At the vdW-DF2 level, SrHI3O9 (space group P21/c) shows a lattice parameter along the a axis of 7.313 angstrom, a b of 16.491 angstrom, a cell parameter along the c axis of 7.573 angstrom and an angle between the a and c axes of 92.30 °.

At the r²SCAN0 level, B2 ScAl (space group Pm-3m) shows a lattice parameter along the a axis of 3.360 angstrom. In experiments on it, a = 3.45 Å (CsCl type, 298 K).